r2SCAN+rVV10 run on La8As4P3S (R-3m) finished: volume-normalised absorption cross-section of a small spherical particle in water over 400–700 nm = 10 μm²/μm³, volume-normalised absorption cross-section of a small spherical particle in water over 700–1350 nm = 3.0 μm²/μm³
r²SCAN run on LaAu2As2 (Cmcm) finished: volume-normalised absorption cross-section of a small spherical particle in water over 400–700 nm = 16 μm²/μm³, volume-normalised absorption cross-section of a small spherical particle in water over 700–1350 nm = 6.0 μm²/μm³
r²SCAN run on LaRu2Al10 (Cmcm) finished: volume-normalised absorption cross-section of a small spherical particle in water over 400–700 nm = 9.5 μm²/μm³, volume-normalised absorption cross-section of a small spherical particle in water over 700–1350 nm = 3.1 μm²/μm³
r²SCAN run on Sc6Zn5 (Immm) finished: volume-normalised absorption cross-section of a small spherical particle in water over 400–700 nm = 19 μm²/μm³, volume-normalised absorption cross-section of a small spherical particle in water over 700–1350 nm = 7.9 μm²/μm³
r²SCAN run on Ca5Au2Ge (I4/mcm) finished: volume-normalised absorption cross-section of a small spherical particle in water over 400–700 nm = 30 μm²/μm³, volume-normalised absorption cross-section of a small spherical particle in water over 700–1350 nm = 9.1 μm²/μm³
r²SCAN run on Sr2PdO4 (I4/mmm) finished: volume-normalised absorption cross-section of a small spherical particle in water over 400–700 nm = 13 μm²/μm³, volume-normalised absorption cross-section of a small spherical particle in water over 700–1350 nm = 11 μm²/μm³
r²SCAN run on CrRh3 (Pm-3m) finished: volume-normalised absorption cross-section of a small spherical particle in water over 400–700 nm = 10 μm²/μm³, volume-normalised absorption cross-section of a small spherical particle in water over 700–1350 nm = 2.0 μm²/μm³
r²SCAN run on ErNiB4 (Pbam) finished: volume-normalised absorption cross-section of a small spherical particle in water over 400–700 nm = 15 μm²/μm³, volume-normalised absorption cross-section of a small spherical particle in water over 700–1350 nm = 8.6 μm²/μm³
r²SCAN run on Ca3Pd4Sb2 (C2/m) finished: volume-normalised absorption cross-section of a small spherical particle in water over 400–700 nm = 23 μm²/μm³, volume-normalised absorption cross-section of a small spherical particle in water over 700–1350 nm = 5.2 μm²/μm³
r2SCAN+rVV10 run on BaCuSnSb (Cmcm) finished: volume-normalised absorption cross-section of a small spherical particle in water over 400–700 nm = 20 μm²/μm³, volume-normalised absorption cross-section of a small spherical particle in water over 700–1350 nm = 6.6 μm²/μm³
r²SCAN run on Pd5AlSb (P4/mmm) finished: volume-normalised absorption cross-section of a small spherical particle in water over 400–700 nm = 16 μm²/μm³, volume-normalised absorption cross-section of a small spherical particle in water over 700–1350 nm = 2.6 μm²/μm³
r²SCAN run on Ti2Nb6Ru (C2/m) finished: volume-normalised absorption cross-section of a small spherical particle in water over 400–700 nm = 12 μm²/μm³, volume-normalised absorption cross-section of a small spherical particle in water over 700–1350 nm = 3.8 μm²/μm³
r²SCAN run on Y3Ge2S (Immm) finished: volume-normalised absorption cross-section of a small spherical particle in water over 400–700 nm = 20 μm²/μm³, volume-normalised absorption cross-section of a small spherical particle in water over 700–1350 nm = 11 μm²/μm³
r²SCAN run on MgFe6Ge6 (P6/mmm) finished: volume-normalised absorption cross-section of a small spherical particle in water over 400–700 nm = 11 μm²/μm³, volume-normalised absorption cross-section of a small spherical particle in water over 700–1350 nm = 4.3 μm²/μm³
r²SCAN run on Mn (Cmcm) finished: volume-normalised absorption cross-section of a small spherical particle in water over 400–700 nm = 18 μm²/μm³, volume-normalised absorption cross-section of a small spherical particle in water over 700–1350 nm = 8.9 μm²/μm³
r²SCAN run on Ti3Zn4 (R-3) finished: volume-normalised absorption cross-section of a small spherical particle in water over 400–700 nm = 16 μm²/μm³, volume-normalised absorption cross-section of a small spherical particle in water over 700–1350 nm = 4.6 μm²/μm³
r²SCAN run on NiZrS2 (Pnma) finished: volume-normalised absorption cross-section of a small spherical particle in water over 400–700 nm = 14 μm²/μm³, volume-normalised absorption cross-section of a small spherical particle in water over 700–1350 nm = 5.0 μm²/μm³
r²SCAN run on Sc6Ir7Ga16 (Fm-3m) finished: volume-normalised absorption cross-section of a small spherical particle in water over 400–700 nm = 19 μm²/μm³, volume-normalised absorption cross-section of a small spherical particle in water over 700–1350 nm = 5.6 μm²/μm³
r²SCAN run on Mg4In2N (I4_1/amd) finished: volume-normalised absorption cross-section of a small spherical particle in water over 400–700 nm = 9.6 μm²/μm³, volume-normalised absorption cross-section of a small spherical particle in water over 700–1350 nm = 4.4 μm²/μm³
r²SCAN run on CuGeSiP3 (Cm) finished: volume-normalised absorption cross-section of a small spherical particle in water over 400–700 nm = 4.8 μm²/μm³, volume-normalised absorption cross-section of a small spherical particle in water over 700–1350 nm = 0.81 μm²/μm³
r²SCAN run on Mn3Rh4Ge (I4/mmm) finished: volume-normalised absorption cross-section of a small spherical particle in water over 400–700 nm = 14 μm²/μm³, volume-normalised absorption cross-section of a small spherical particle in water over 700–1350 nm = 5.0 μm²/μm³
r²SCAN run on MgAuZn3 (P2_1/m) finished: volume-normalised absorption cross-section of a small spherical particle in water over 400–700 nm = 11 μm²/μm³, volume-normalised absorption cross-section of a small spherical particle in water over 700–1350 nm = 2.5 μm²/μm³
r2SCAN+rVV10 run on La5BiSe4 (Immm) finished: volume-normalised absorption cross-section of a small spherical particle in water over 400–700 nm = 18 μm²/μm³, volume-normalised absorption cross-section of a small spherical particle in water over 700–1350 nm = 23 μm²/μm³
r²SCAN run on MnPdCu2 (P4/mmm) finished: volume-normalised absorption cross-section of a small spherical particle in water over 400–700 nm = 16 μm²/μm³, volume-normalised absorption cross-section of a small spherical particle in water over 700–1350 nm = 5.2 μm²/μm³
r²SCAN run on Mg4AlB10 (P6/mmm) finished: volume-normalised absorption cross-section of a small spherical particle in water over 400–700 nm = 34 μm²/μm³, volume-normalised absorption cross-section of a small spherical particle in water over 700–1350 nm = 8.1 μm²/μm³
r2SCAN+rVV10 run on Ba3InO (Pm-3m) finished: volume-normalised absorption cross-section of a small spherical particle in water over 400–700 nm = 28 μm²/μm³, volume-normalised absorption cross-section of a small spherical particle in water over 700–1350 nm = 12 μm²/μm³
r²SCAN run on Ti6C4Bi (Cmcm) finished: volume-normalised absorption cross-section of a small spherical particle in water over 400–700 nm = 12 μm²/μm³, volume-normalised absorption cross-section of a small spherical particle in water over 700–1350 nm = 5.9 μm²/μm³
r²SCAN run on ScIn2S4 (Imma) finished: volume-normalised absorption cross-section of a small spherical particle in water over 400–700 nm = 4.6 μm²/μm³, volume-normalised absorption cross-section of a small spherical particle in water over 700–1350 nm = 17 μm²/μm³
r2SCAN+rVV10 run on BaTeSe (Imm2) finished: volume-normalised absorption cross-section of a small spherical particle in water over 400–700 nm = 14 μm²/μm³, volume-normalised absorption cross-section of a small spherical particle in water over 700–1350 nm = 5.7 μm²/μm³
r²SCAN run on MgZn2Ga (P4/mmm) finished: volume-normalised absorption cross-section of a small spherical particle in water over 400–700 nm = 4.6 μm²/μm³, volume-normalised absorption cross-section of a small spherical particle in water over 700–1350 nm = 1.8 μm²/μm³
r²SCAN run on YZnGa (Immm) finished: volume-normalised absorption cross-section of a small spherical particle in water over 400–700 nm = 18 μm²/μm³, volume-normalised absorption cross-section of a small spherical particle in water over 700–1350 nm = 6.5 μm²/μm³
r²SCAN run on LaMg4Ni (Pmma) finished: volume-normalised absorption cross-section of a small spherical particle in water over 400–700 nm = 20 μm²/μm³, volume-normalised absorption cross-section of a small spherical particle in water over 700–1350 nm = 4.9 μm²/μm³